Computed values

crystal, space group, theory, remark, result
Sr2Bi3, Pnna, r2SCAN with spin–orbit coupling, "The undoped crystal's own electrons and holes change the coefficient by 10 μV/K or more up to 10²¹ per cm³ at 300 K, up to 10²¹ at 600 K and up to 10²¹ at 900 K, and the second set's often at heavier doping and lower temperature too. Those values, of which some even have their sign reversed, hang on the overlap, and on giving electrons and holes the same relaxation time. r2SCAN can close a real gap. HSE06 gives these bands no gap", a-axis electrical conductivity per relaxation time σ/τ of the undoped material at 300 K 24 ×10¹⁸ per Ω m s; a-axis electrical conductivity per relaxation time σ/τ of the undoped material at 600 K 24 ×10¹⁸ per Ω m s; a-axis electrical conductivity per relaxation time σ/τ of the undoped material at 900 K 24 ×10¹⁸ per Ω m s; undoped electrical conductivity over relaxation time along the b axis at 300 K 170 ×10¹⁸ per Ω m s; undoped electrical conductivity over relaxation time along the b axis at 600 K 170 ×10¹⁸ per Ω m s; undoped electrical conductivity over relaxation time along the b axis at 900 K 170 ×10¹⁸ per Ω m s
BaCa₂Te₃, P3̄m1, HSE06 with spin–orbit coupling, -, "σ/τ (undoped, 900 K) 7.4e-05 ×10¹⁸ per Ω m s"